Formula, Space group, Method, Result
Ba2HgBi2, Cmc21, r²SCAN+rVV10, mean Bader charge (Ba) 1.28 e; mean Bader charge (Hg) -0.39 e; mean Bader charge (Bi) -1.08 e
BaInAmO4, "P21/c, No. 14", r2SCAN, mean Bader charge (Ba) 1.56 e; mean Bader charge (In) 1.92 e; mean Bader charge (Am) 2.00 e; mean Bader charge (O) -1.37 e
Ca2Al3O6F, "P-1, No. 2", r2SCAN, mean Bader charge (Ca) 1.66 e; mean Bader charge (Al) 2.56 e; mean Bader charge (O) -1.69 e; mean Bader charge (F) -0.85 e
Ba(N3)Cl, "P21/m, No. 11", r2SCAN, mean Bader charge (Ba) 1.64 e; mean Bader charge (N) -0.28 e; mean Bader charge (Cl) -0.80 e
LaTiOSe2, C2/m, r2SCAN, mean Bader charge (La) 2.00 e; mean Bader charge (Ti) 1.69 e; mean Bader charge (O) -1.35 e; mean Bader charge (Se) -1.17 e
Y2FeIrGa4, "Amm2, No. 38", r2SCAN, mean Bader charge (Y) 1.67 e; mean Bader charge (Fe) -0.39 e; mean Bader charge (Ir) -1.64 e; mean Bader charge (Ga) -0.33 e
AgAu12In6, "P-1, No. 2", r2SCAN, mean Bader charge (Ag) 0.25 e; mean Bader charge (Au) -0.40 e; mean Bader charge (In) 0.75 e
AgAu, "I41/amd, No. 141", r2SCAN, mean Bader charge (Ag) 0.22 e; mean Bader charge (Au) -0.22 e
Ir2Cu3Zn3, Pmmm, r2SCAN, mean Bader charge (Ir) -0.82 e; mean Bader charge (Cu) 0.11 e; mean Bader charge (Zn) 0.44 e
Ta2Ir2In, P4/mbm, r2SCAN, mean Bader charge (Ta) 1.43 e; mean Bader charge (Ir) -1.50 e; mean Bader charge (In) 0.14 e
ScTeBr, "Pmmn, No. 59", r²SCAN+rVV10, mean Bader charge (Sc) 1.77 e; mean Bader charge (Te) -1.09 e; mean Bader charge (Br) -0.68 e
C10H10Cl2N2O4, "P21/c, No. 14", r²SCAN+rVV10, mean Bader charge (C) 0.53 e; mean Bader charge (H) 0.29 e; mean Bader charge (O) -1.25 e; mean Bader charge (N) -1.32 e; mean Bader charge (Cl) -0.25 e
elpasolite Cs2NaErCl6, -, r²SCAN+rVV10, mean Bader charge (Cs) 0.88 e; mean Bader charge (Na) 0.88 e; mean Bader charge (Er) 2.12 e; mean Bader charge (Cl) -0.79 e
YPt2Zn2, "I4/mmm, No. 139", r2SCAN, mean Bader charge (Y) 1.87 e; mean Bader charge (Pt) -1.35 e; mean Bader charge (Zn) 0.42 e
Ti3Zn4Al2, C2/m, r2SCAN, mean Bader charge (Ti) 1.10 e; mean Bader charge (Zn) -1.08 e; mean Bader charge (Al) 0.50 e
Mg2AgIn, "P4/mmm, No. 123", r2SCAN, mean Bader charge (Mg) 1.53 e; mean Bader charge (Ag) -1.80 e; mean Bader charge (In) -1.26 e
SrY2Si2S8, "Cc, No. 9", r2SCAN, mean Bader charge (Sr) 1.59 e; mean Bader charge (Y) 2.08 e; mean Bader charge (Si) 2.72 e; mean Bader charge (S) -1.40 e
Ca6HfO8, "Fm-3m, No. 225", r2SCAN, mean Bader charge (Ca) 1.55 e; mean Bader charge (Hf) 2.60 e; mean Bader charge (O) -1.48 e
Cu3NiCr8S16, R3m, r2SCAN, mean Bader charge (Cu) 0.64 e; mean Bader charge (Ni) 0.76 e; mean Bader charge (Cr) 1.39 e; mean Bader charge (S) -0.86 e
Li2CuAl2, "R-3m, No. 166", r2SCAN, mean Bader charge (Li) 0.83 e; mean Bader charge (Cu) -2.48 e; mean Bader charge (Al) 0.41 e
Ca2Mg12Al7, "P-3, No. 147", r2SCAN, mean Bader charge (Ca) 1.24 e; mean Bader charge (Mg) 1.36 e; mean Bader charge (Al) -2.69 e
Sc5PdAu4, "P4/mmm, No. 123", r2SCAN, mean Bader charge (Sc) 1.65 e; mean Bader charge (Pd) -1.62 e; mean Bader charge (Au) -1.66 e
La2Pd3ZnSn4, P-4m2, r2SCAN, mean Bader charge (La) 1.57 e; mean Bader charge (Pd) -0.99 e; mean Bader charge (Zn) -0.07 e; mean Bader charge (Sn) -0.03 e
Ni12GaB5, "Immm, No. 71", r2SCAN, mean Bader charge (Ni) 0.05 e; mean Bader charge (Ga) 0.29 e; mean Bader charge (B) -0.18 e